Co3Pt4Ni2, (100) slab, thickness ≈ 8 Å, indices referred to the ordered cell, Cu substituted for the outermost Pt by PBEsol → work function 4.61 eV
NiAu2Zn3(101) (space group P4/mmm, #123), 8.6 Å thick film by r²SCAN+rVV10 → work function 4.46 eV
LaYNi4Sn2(11-20) (space group P-6m2, #187), 4.3 Å thick film by vdW-DF → work function 2.84 eV
Mg2AuAg, (110) film, about 9 Å thick, with Cu for the outermost Ag by PBEsol+SOC → work function 3.98 eV
LaRuSn3(100) (space group I4mm, #107), 7.1 Å thick film by LDA → work function 4.29 eV
Zr2AlC(11-20) (space group R-3m, #166), 6.6 Å thick film by r²SCAN+SOC → work function 3.07 eV
Ce4N2Se3 (space group C2/c), (110) surface, 7.8 Å film by PBEsol → work function 3.10 eV
TaMoS2Se2, N incorporated on the S sublattice (N_{S}) (next to 2 Mo and 1 Ta) in a sheet, site fraction 1/12 by PBEsol (remark: doubtful: the cell isn't fully relaxed) → work function 5.84 eV
Nb3MoRu2, (010) film, about 13 Å thick ({110} on the underlying cubic axes), with Ir for the outermost Ru by HISS (remark: doubtful) → work function 4.70 eV
Mg3Ga(11-20) (space group P-6m2, #187), 9.5 Å thick film by LDA → work function 3.69 eV
PdNiSn (space group P-62m), (10-10) surface, 12.2 Å film by PBEsol → work function 4.73 eV
Ti3Bi(101) (space group I4/mcm, #140), 11.8 Å thick film by HSE06 → work function 3.96 eV